Computed values

Formula; Space group; Case; Functional; Remark; Result; lab value
Cd2Ti2P3Cl3; C2/m; -; PBE+D3(BJ); -; "lattice constant a 17.28 Å; lattice constant b 3.602 Å; lattice constant c 6.581 Å; density 4.239 g/cm³; mean distance to the nearest neighbour 2.486 Å; β of the conventional cell 96.14 °"; -
Cd4S2SeTe; Pm; -; PET-OMAD-S (machine-learned potential); -; bulk modulus 52 GPa; -
TaNbC; P21/m; -; WC; doubtful: it includes the strain energy of another functional's geometry; energy relative to the Pm order 1.475 meV/atom; -
dihafnium nitride (Hf2N); P42/mnm; +1% uniaxial strain along [001]; DFT (PBE); -; "density of states within about 0.2 eV of the Fermi level 0.434 states/eV per atom; energy relative to the unstrained cell 1.636 meV/atom; uniaxial stress, positive in tension 3.452 GPa"; -
Nd2Cr17B3; R-3m; -; DFT (PBE); -; volume 13 Å³ per atom; -
IrNiSi4; P4/mmm; -; MACE-MPA-0 (machine-learned potential); without LO-TO splitting; highest zone-center phonon frequency 362 cm⁻¹; -
TaRhTe4; -; freestanding sheet; DFT (PBEsol); -; formation energy -0.3 eV per atom; -
LiIrSc2; Fm-3m; -; DFT-LDA; -; lowest optical phonon at the zone centre (negative if imaginary) 150.8 cm⁻¹; -
MoCu; P4/mmm; -; DFT (PBE); without LO-TO splitting; highest zone-center phonon frequency 243 cm⁻¹; -
ZnSnBi2; R3m; -; DFT (PBEsol); -; "density of states within about 0.2 eV of the Fermi level 0.160 states/eV per atom; mean Fermi velocity 6.172 10⁵ m/s"; -
B2 PdMn; Pm-3m; -; DFT (PBE); not the ground state; "density of states within about 0.2 eV of the Fermi level 0.542 states/eV per atom; mean Fermi velocity 6.149 10⁵ m/s; spin polarisation near the Fermi level -40.03 %; largest spin moment on one atom 3.972 μB; Drude plasma energy (mean over directions) 6.515 eV; resistivity times mean free path, ρλ (mean over directions) 8.470 10⁻¹⁶ Ω m²"; PdMn (P4/mmm): ordered moment 4.4 μB (for Mn, neutron diffraction)
NbRu3O8; Cmmm; -1.5% uniaxial strain along [100]; MACE-MPA-0 (machine-learned potential); -; "energy relative to the unstrained cell 1.661 meV/atom; uniaxial stress, positive in tension -3.177 GPa"; -